Simulation summary

formula, functional, remark, result
film of cubic Nb3Sn(111) on trigonal SrMg2Sb2(0001), r2SCAN+rVV10, -, shortest film–substrate distance 2.81 angstrom; interface dipole Δ 0.43 eV
F-43m SiC(100) on P63cm YInO3(10-10), r2SCAN+rVV10 with HSE06 band edges, -, valence band step from YInO3 to SiC 2.39 eV; conduction band step from YInO3 to SiC 1.04 eV
Fe(110) on a ZrO2(210) (polar orthorhombic hafnia type) substrate, r2SCAN+rVV10, -, vertical distance across the interface 1.48 angstrom
Pmmn CuTe(001) on P21/c NdCuS2(011), r2SCAN+rVV10, this method failed a lab check: work of separation, work of separation W_sep 0.34 J/m²
Pm-3m FeRh(110) on I-42d CdSnAs2(110), r2SCAN+rVV10 with HSE06 band edges, this method failed a lab check: a barrier's change between two metals on one substrate, barrier height ΦBn -0.42 eV; barrier height ΦBp 0.62 eV
film of tetragonal YSi2(001) on orthorhombic AgCuS(010), r2SCAN+rVV10, this method failed a lab check: work of separation, work of separation W_sep 1.37 J/m²
zinc-blende ZnTe(100) with an antifluorite Ir2P(100) overlayer, r2SCAN+rVV10 with HSE06 band edges, this method failed a lab check: a barrier's change between two metals on one substrate, barrier height ΦBn 1.83 eV; barrier height ΦBp 0.21 eV
P63mc ZnO(10-10) on C2/c LiTa3O8(010), r2SCAN+rVV10 with HSE06 band edges, -, valence band step from LiTa3O8 to ZnO 1.27 eV; conduction band step from LiTa3O8 to ZnO -1.12 eV